Within DFT-r2SCAN, cubic ZnNaK₂F₆ (space group Fm-3m, #225) is found to have a computed band gap of 0.00 eV. trigonal CdBaO₂ (space group P3₁21, #152) was studied in DFT-HSE06, where its computed band gap equals 3.01 eV. AgTaCl6 (space group R-3) was studied in DFT-HSE06, where its computed band gap equals 3.35 eV. Within DFT-HSE06, orthorhombic AlIn₂ScN₄ (space group Cmmm, #65) (external pressure of 1.5 GPa) is found to have a computed band gap of 2.28 eV. orthorhombic ZrKF₅ (space group Immm, #71) was studied in DD-r2SCANH, where its computed band gap equals 12.84 eV. Sc2In2AlN5 (space group C2/m) was studied in GAM, where its computed band gap equals 1.54 eV. Within HISS, tetragonal AlRhNi₂ (space group P4/mmm, #123) (remark: doubtful: it relaxed to a cell whose proportions differ from the given one's by over 8%) is found to have a computed band gap of 0.00 eV. BaSr2CaSe4 (space group Cmmm) was studied in TPSSh, where its computed band gap equals 2.71 eV. Ni2Ge (space group P63/mmc) (+0.5% biaxial strain in the (11-20) plane) was studied in HISS, where its computed band gap equals 0.00 eV. monoclinic VTaSi₄ (space group Cm, #8) was studied in HISS, where its computed band gap equals 0.00 eV. Within HISS, orthorhombic Pt₅Ti (space group Cmmm, #65) is found to have a computed band gap of 0.00 eV. monoclinic Ga₄Te₃Se (space group Pm, #6) ([100], [010] shear strain component = +4.5%) was studied in HSE06+D3(BJ), where its computed band gap equals 0.65 eV.